Simulation summary

Q: What does HISS give for F interstitial in an amorphous Ga-Zn mixed oxide (Ga:Zn = 2:1 by moles of metal) (site where it relaxes to a fluoride ion in charge state -1, d(F–Zn) = 2.01, 2.20 Å, d(F–Ga) = 2.07 Å, E_F = E_CBM, μ_F = ½E(F₂)) (remark: a learned potential made the glass; not checked against measurements; one site in one model; includes a lasting rearrangement of the glass)?
A: The energy required to form the defect in charge state -1 is -4.06 eV.

Task: estimate the r2SCAN result for a regular Si-O bond near the interface of amorphous Al2O3 on amorphous SiO2 (0.4 Å into the amorphous Al2O3 from interface 1, total charge 0, reaction: among the atoms of Si-O + a free H atom, a step that breaks Al-O, Al-O and Al-O and forms Al-O and O-H) (remark: one path at one site in one model; a more direct path may be much lower; not checked against measurements).
Answer: activation barrier in the forward direction 1.66 eV and reverse reaction barrier 0.44 eV

Q: What does RPBE ΔSCF on r2SCAN+rVV10 geometries give for a surface Ti atom (bonded to 5 N, and to Cl of the adsorbate; level with the adsorbate-free surface's top heavy atom; one of 3 alike) beside intact adsorbed GaCl3 on clean (100) surface of TiN (adsorption density 0.86 nm⁻²) (remark: its lab check passed, but had no case like this; partly dissociated, with a bond stretched by over 18%; its calibration, in a metal, may not carry over; at best metastable, as a reacted form is lower)?
A: The BE(Ti 2p3/2) relative to the Fermi edge with single-line experimental calibration is 454.99 eV.

Q: What does optB88-vdW//rev-vdW-DF2 give for the reaction AlH(CH₃)Cl* → AlHCl* + CH₃* on Al/Cu-terminated η2-CuAl(001) (axes b < c < a) (remark: this method puts whole depositions too far uphill)?
A: The ΔE of reaction with adsorbates at infinite separation is 0.12 eV.

Q: What does r2SCAN give for a tantalum-on-gallium substitution in monoclinic gallium oxide (6-coordinate Ga site, mean Ga–O bond length 2.00 Å, spin-only moments 0 μB (charge +2) and 1 μB (charge +1)) (remark: one charge would lose its carrier to a band; from an extrapolated curve; such barriers missed their lab check, and real ones can be far lower)?
A: The E_b,n (classical, CC diagram, q = +2 before capture) is 0.22 eV and the Marcus barrier height for electron trapping at the defect with charge +2 is 0.23 eV.

Q: What does HISS give for a defect pair of gold at a substitutional site and selenium at a substitutional site in silicon-I (μ_tot(q = 0) = 1 μB, μ_tot(q = -1) = 0 μB) (remark: such values missed their lab check)?
A: The structural relaxation energy of the q = 0 state from the atomic positions of the q = -1 state is 0.16 eV, the Huang–Rhys factor S for relaxation in charge state 0 from the geometry of charge state -1 is 9.6, the ħω_eff, charge state q = 0, along the 0/-1 configuration coordinate is 17 meV, the structural relaxation energy of the q = -1 state from the atomic positions of the q = 0 state is 0.14 eV, the Huang–Rhys factor S for relaxation in charge state -1 from the geometry of charge state 0 is 9.0 and the ħω_eff, charge state q = -1, along the 0/-1 configuration coordinate is 16 meV.

Q: What does r2SCAN give for an O atom (bonded to 3 In; 2.52 Å from the defect) at an O vacancy holding two H (charge 0; as two H on metals; the missing O was bonded to 3 In; nearest metals In at 2.2 Å, In at 2.3 Å, In at 2.4 Å, In at 3.2 Å and In at 3.2 Å) in In₂O₃ in the amorphous phase (remark: not checked against measurements; a learned potential made the glass; with the core hole its sign may differ)?
A: The O 1s binding energy shift without final-state effects, relative to the O average in the defect-free film is -0.16 eV and the change in the atom's initial-state O 1s binding energy on introducing the defect is -0.11 eV.

Q: What does PBEsol give for the band of the bend of OH bonded to Si (mixed with the motion of the slab's own bonds; the higher in wavenumber of 2 such; one mode per cell) at the reacting site before the step O-H* + Si(nPr)Cl3 → O-Si(nPr)Cl2* + HCl on amorphous SiO₂ with a surface OH density of 4.1 nm⁻² (supercell cross-section 1.5 nm²) (remark: not checked against measurements; one small patch, and a learned potential made the glass; less sure, as it couples to atoms that were held)?
A: The out-of-plane IR intensity per cell is 76 km/mol.

Task: estimate the r2SCAN + one-dimensional multiphonon theory with HSE06 coupling result for Sn on Ga's site next to a vacancy of Ga in InGaZnO4 in P2/m (with its cations ordered, net spin 2 μB at charge 0 and 1 μB at charge -1) (remark: one charge is never the lowest (negative U); the spin is unsure; such values missed their lab check badly, and real capture can be far faster).
Answer: electron-capture cross section of the 0 charge state at room temperature, direct multiphonon process 1.3e-21 cm²

Task: estimate the r2SCAN result for an O atom (bonded to 3 In; 1.64 Å from the defect) at interstitial H (charge -1; as a hydroxyl; nearest metals In at 2.6 Å, In at 2.8 Å, In at 2.8 Å, In at 2.8 Å and In at 2.8 Å) in amorphous In-Zn oxide (In:Zn = 5:1) (remark: such values missed their lab check; a learned potential made the glass; it may ionize in a larger cell; metals trap two of the electrons, and in HSE06 such forms are almost never as stable as charge +1; includes a lasting rearrangement of the glass).
Answer: ¹⁷O QCC (C_Q) 3.54 MHz and EFG tensor asymmetry 0.48

Task: estimate the DD-PBE0 on HSE06 geometries result for a defect pair of a magnesium-on-aluminum substitution and a zinc-on-aluminum substitution in corundum (alumina) (charge 0, spin 1, about C1 symmetry, nucleus: O with 2 Al at 1.84 to 1.94 Å, 1 Zn at 1.93 Å and 1 Mg at 2.06 Å, 2.92 Å from the atom with the most spin).
Answer: ¹⁷O Fermi contact term -16.2 MHz, anisotropic ¹⁷O hyperfine coupling constant b (A∥ = a + 2b) -32.3 MHz, nuclear quadrupole coupling constant of ¹⁷O -9.02 MHz and local spin population from Voronoi analysis 0.394 electrons

Task: estimate the RPBE//rev-vdW-DF2 result for the reaction Al(CH3CH(CH2)CH3)(Me-amd)* → Al(Me-amd)* + CH3CH(CH2)CH3* on Al-terminated Ni2Al3(10-11) (Me-amd: N,N'-dimethylacetamidinate).
Answer: activation energy from the adsorbed reactant 1.66 eV

Task: estimate the DD-PBE0 on HSE06 geometries result for Ta on Zr's site next to Y on Zr's site in monoclinic ZrO2 in P21/c (charge -1, spin 1/2, about C1 symmetry).
Answer: total spin population on the O atoms 0.25 electrons, total spin population on the Ta atoms 0.63 electrons, total spin population on the Y atoms 0.00 electrons and total spin population on the Zr atoms 0.12 electrons

Task: estimate the optB86b-vdW on r2SCAN geometries result for dissolved Re in hafnium carbide in #225 (chemical potentials bounded by the elemental phases or spontaneous vacancy formation, competing compounds not considered) (remark: the same calculation in r2SCAN missed its lab check; this route is in doubt).
Answer: equilibrium activation energy Q for diffusion via Hf vacancies in the Hf-rich limit, measured from its lowest-energy site 12.52 eV and Q (V_Hf mechanism, equilibrium, C-rich, from the most stable site) 11.10 eV

Q: What does rev-vdW-DF2 give for the band of the rock of CH3 bonded to N (mixed with the umbrella of CH3 bonded to Si; the higher in wavenumber of 2 such; one mode per cell) at the reacting site after the step SiMe3(NMe2) → SiMe3* + NMe2* on bare GaAs(110) (1.4 nm² cell) (remark: not checked against measurements; the product may have lower forms)?
A: The out-of-plane IR intensity per cell is 2.1 km/mol.

Q: What does r2SCAN+rVV10 give for initially bare GaN(10-10), after adsorbing 3.0 HBr per nm² (0.99 nm² cell) (remark: from a provisional projection)?
A: The mean ICOHP in the starting surface of the gallium–nitrogen back bonds that remain intact, surface Ga subsequently bonded to 1 added Br is -6.69 eV and the final-state average ICOHP of the unbroken back bonds to N of surface Ga atoms having 1 added Br neighbors is -5.48 eV.